crystal; symmetry; system; theory; remark; result
filled skutterudite LaFe4P12; -; +1.5% equibiaxial strain in (001); DFT (LDA); doubtful; mean density of states in a window of roughly ±0.4 eV centred on E_F 0.290 states/eV per atom
lacunar spinel V4GaSe8; F-43m; -; DFT-PBEsol; -; "mean density of states in a window of roughly ±0.4 eV centred on E_F 0.441 states/eV per atom; spin polarization near the Fermi level -3.87 %; highest spin magnetic moment among all atomic sites 1.237 Bohr magnetons"
WTi2VO8; Cmm2; -; DFT (LDA); -; "mean density of states in a window of roughly ±0.4 eV centred on E_F 0.481 states/eV per atom; spin polarization near the Fermi level 32.85 %; highest spin magnetic moment among all atomic sites 1.330 Bohr magnetons"
Ti7NiSi8; Pm; +1.2% equibiaxial strain in (001); DFT (LDA); -; mean density of states in a window of roughly ±0.4 eV centred on E_F 0.621 states/eV per atom